r2SCAN+rVV10 gives the etch step (*O)2SiF2 + Cl2(g) → (*O)SiClF2 + *OCl (Cl2 breaking the Si-O back bond) on amorphous SiO2 film surface carrying 4.1 fluorine atoms per nm² (at a site where one Si atom starts bonded to F at 1.56, F at 1.58, O at 1.60, O at 1.61 Å, 1.45 nm² cell) (remark: one patch of a glass that a learned potential made; one site of one small amorphous model; the surface is metastable, as it has a lower form) a Bader charge of the reacting O atom at the transition state of -1.28 e and a Bader charge of the reacting Si atom at the transition state of 3.32 e.

r2SCAN+rVV10 gives the etch step *LaBr2 + HBr(g) → *LaBr2-Br + H (on 1 O), where Br is shared with La (HBr splitting its H-Br bond; once the site has reacted with 2 HBr) on bare hexagonal La2O3(0001) (1.20 nm² cell) (remark: the saddle may be that of another motion; charges from the smooth valence density) a Bader charge of the reacting O atom at the transition state of -1.43 e, a Bader charge of the reacting La atom at the transition state of 2.08 e, a Bader charge of the reacting Br atom at the transition state of -0.12 e and a Bader charge of the reacting H atom at the transition state of 0.15 e.

r2SCAN+rVV10 predicts that the etch step *Ga + *OH + HCl(g) → *Ga-Cl + H2O(g) (HCl turning OH into H2O; once the site has reacted with 1 HCl) on bare β-Ga2O3(010) (1.37 nm² cell) (remark: the surface is metastable, as it has a lower form; charges from the smooth valence density) has a Bader charge of the reacting O atom at the transition state of -1.28 e, a Bader charge of the reacting Cl atom at the transition state of -0.46 e and a Bader charge of the reacting H atom at the transition state of 0.47 e.

r2SCAN+rVV10 gives the reaction O-H* + O-AlMe2* → (O)2AlMe* + CH4 (later ligand exchange; following O-H* + AlMe3 → O-AlMe2* + CH4; the grafted Al is bonded to one O and one OH of the surface) on amorphous Ta2O5 surface with an OH density of 4.7 nm⁻² (1.27 nm² cell) (remark: one patch of a glass that a learned potential made) a Bader charge of the reacting O atom at the transition state of -1.37 e, a Bader charge of the reacting H atom at the transition state of 0.46 e, a Bader charge of the reacting Al atom at the transition state of 2.48 e and a Bader charge of the reacting C atom at the transition state of -0.64 e.